First-principles data

Task: estimate the HSE06 hybrid DFT result for SrSbF5 (#57).
Answer: calculated E_gap 6.2 eV

Q: What does HSE06 hybrid DFT give for MoErO4Br (#2) (remark: 4f levels left out)?
A: The calculated E_gap is 3.0 eV.